Computed values

With DFT (r2SCAN), we obtain for MnAu2 (I4/mmm) a ΔEf of -0.30 eV per atom.